Calculated properties

[r2SCAN with spin–orbit coupling] CaMg2F6 (space group C2/m), p-type conduction (remark: The holes are so heavy that they may hop rather than move in bands, which the calculation assumes): absolute Seebeck coefficient S(T = 300 K) at doping level N = 1e+18 cm⁻³ = 851 μV K⁻¹, absolute Seebeck coefficient S(T = 300 K) at doping level N = 1e+19 cm⁻³ = 652 μV K⁻¹, absolute Seebeck coefficient S(T = 300 K) at doping level N = 1e+20 cm⁻³ = 454 μV K⁻¹, absolute Seebeck coefficient S(T = 300 K) at doping level N = 1e+21 cm⁻³ = 255 μV K⁻¹
[r2SCAN with spin–orbit coupling] alarsite (AlAsO4), CB electrons: absolute Seebeck coefficient S(T = 300 K) at doping level N = 1e+18 cm⁻³ = -404 μV K⁻¹, absolute Seebeck coefficient S(T = 300 K) at doping level N = 1e+19 cm⁻³ = -213 μV K⁻¹, absolute Seebeck coefficient S(T = 300 K) at doping level N = 1e+20 cm⁻³ = -69 μV K⁻¹